Ti5Ge4 (Pnma) by PBEsol+DMFT at 600 K with a fixed double counting → proportion of states on the magnetic ions at the poorer edge of the DMFT band gap, defined as 0 if the gap is absent or set by a broad band 0.00 %
CrNb6O4 (I4mm), j: 0.85, double counting: following, bands: pbesol, kelvin: 600 by PBEsol+DMFT at 600 K with J = 0.85 eV → proportion of states on the magnetic ions at the poorer edge of the DMFT band gap, defined as 0 if the gap is absent or set by a broad band 0.00 %
Tb6CrTe2 (P-62m), double counting: fixed, bands: r2scan, kelvin: 600 by r2SCAN+DMFT at 600 K with a fixed double counting (remark: 4f levels left out) → proportion of states on the magnetic ions at the poorer edge of the DMFT band gap, defined as 0 if the gap is absent or set by a broad band 0.00 %
Ti3CrCo4GeSi3 (Pm, monoclinic), double counting: fixed, bands: pbesol, kelvin: 600 by PBEsol+DMFT at 600 K with a fixed double counting → proportion of states on the magnetic ions at the poorer edge of the DMFT band gap, defined as 0 if the gap is absent or set by a broad band 0.00 %
Li6Ni2CuN3 (R-3, rhombohedral), u: 7.0, double counting: fixed, bands: r2scan, kelvin: 600 by r2SCAN+DMFT at 600 K with U = 7 eV and a fixed double counting → proportion of states on the magnetic ions at the poorer edge of the DMFT band gap, defined as 0 if the gap is absent or set by a broad band 0.00 %
Co5AlSi2 (Pbam) by PBEsol+DMFT at 600 K with a fixed double counting → proportion of states on the magnetic ions at the poorer edge of the DMFT band gap, defined as 0 if the gap is absent or set by a broad band 0.00 %
NbMnC2 (R-3m, rhombohedral), double counting: fixed, bands: pbesol, kelvin: 600 by PBEsol+DMFT at 600 K with a fixed double counting → proportion of states on the magnetic ions at the poorer edge of the DMFT band gap, defined as 0 if the gap is absent or set by a broad band 0.00 %
SrCoSi (P4/nmm, tetragonal), double counting: fixed, bands: pbesol, kelvin: 600 by PBEsol+DMFT at 600 K with a fixed double counting → proportion of states on the magnetic ions at the poorer edge of the DMFT band gap, defined as 0 if the gap is absent or set by a broad band 0.00 %
Mn5Ni5Ga2 (Amm2), double counting: fixed, bands: r2scan, kelvin: 600 by r2SCAN+DMFT at 600 K with a fixed double counting → proportion of states on the magnetic ions at the poorer edge of the DMFT band gap, defined as 0 if the gap is absent or set by a broad band 0.00 %, DMFT average long-lived local moment per Mn atom 3.56 Bohr magnetons
FeNi2Ge2 (Cm), double counting: fixed, bands: r2scan, kelvin: 600 by r2SCAN+DMFT at 600 K with a fixed double counting → proportion of states on the magnetic ions at the poorer edge of the DMFT band gap, defined as 0 if the gap is absent or set by a broad band 0.00 %
TaNb4Fe4As4 (I4/m, tetragonal), double counting: fixed, bands: pbesol, kelvin: 600 by PBEsol+DMFT at 600 K with a fixed double counting → proportion of states on the magnetic ions at the poorer edge of the DMFT band gap, defined as 0 if the gap is absent or set by a broad band 0.00 %
L10 NiPd, j: 0.3, double counting: fixed, bands: pbesol, kelvin: 600 by PBEsol+DMFT at 600 K with J = 0.3 eV and a fixed double counting → proportion of states on the magnetic ions at the poorer edge of the DMFT band gap, defined as 0 if the gap is absent or set by a broad band 0.00 %
ScCoNiSn (F-43m, cubic), double counting: fixed, bands: r2scan, kelvin: 600 by r2SCAN+DMFT at 600 K with a fixed double counting → proportion of states on the magnetic ions at the poorer edge of the DMFT band gap, defined as 0 if the gap is absent or set by a broad band 0.00 %
Sr5V6O18 (Cmmm), double counting: following, bands: pbesol, kelvin: 600 by PBEsol+DMFT at 600 K → proportion of states on the magnetic ions at the poorer edge of the DMFT band gap, defined as 0 if the gap is absent or set by a broad band 0.00 %
Fe4Co3Ni (P2/m, monoclinic) by PBEsol+DMFT at 600 K with a fixed double counting → proportion of states on the magnetic ions at the poorer edge of the DMFT band gap, defined as 0 if the gap is absent or set by a broad band 0.00 %, DMFT average long-lived local moment per Fe atom 2.38 Bohr magnetons
NaSr5Ti4V2N12 (P4mm, tetragonal), double counting: fixed, bands: pbesol, kelvin: 600 by PBEsol+DMFT at 600 K with a fixed double counting → proportion of states on the magnetic ions at the poorer edge of the DMFT band gap, defined as 0 if the gap is absent or set by a broad band 0.00 %
TiCr2Al (Fm-3m, cubic), j: 0.35, double counting: fixed, bands: r2scan, kelvin: 600 by r2SCAN+DMFT at 600 K with J = 0.35 eV and a fixed double counting → proportion of states on the magnetic ions at the poorer edge of the DMFT band gap, defined as 0 if the gap is absent or set by a broad band 0.00 %
FeAlSi2 (Cmcm) by PBEsol+DMFT at 600 K with a fixed double counting → proportion of states on the magnetic ions at the poorer edge of the DMFT band gap, defined as 0 if the gap is absent or set by a broad band 0.00 %
Co8Sn (R-3, rhombohedral), double counting: fixed, bands: r2scan, kelvin: 600 by r2SCAN+DMFT at 600 K with a fixed double counting → proportion of states on the magnetic ions at the poorer edge of the DMFT band gap, defined as 0 if the gap is absent or set by a broad band 0.00 %
Tc3MnRu3B3 (P63mc, hexagonal), double counting: fixed, kelvin: 600 by PBEsol+DMFT at 600 K with a fixed double counting → proportion of states on the magnetic ions at the poorer edge of the DMFT band gap, defined as 0 if the gap is absent or set by a broad band 0.00 %
TiNb4Te2S6 (Cmce) by PBEsol+DMFT at 600 K with a fixed double counting → proportion of states on the magnetic ions at the poorer edge of the DMFT band gap, defined as 0 if the gap is absent or set by a broad band 0.00 %
NbCrGe (P-62m, hexagonal), double counting: fixed, bands: pbesol, kelvin: 600 by PBEsol+DMFT at 600 K with a fixed double counting → proportion of states on the magnetic ions at the poorer edge of the DMFT band gap, defined as 0 if the gap is absent or set by a broad band 0.00 %
VB2O4 (P21/c), double counting: following, bands: pbesol, kelvin: 600 by PBEsol+DMFT at 600 K → proportion of states on the magnetic ions at the poorer edge of the DMFT band gap, defined as 0 if the gap is absent or set by a broad band 88 %
VPdGe2 (P21/m, monoclinic), double counting: fixed, bands: pbesol, kelvin: 600 by PBEsol+DMFT at 600 K with a fixed double counting → proportion of states on the magnetic ions at the poorer edge of the DMFT band gap, defined as 0 if the gap is absent or set by a broad band 0.00 %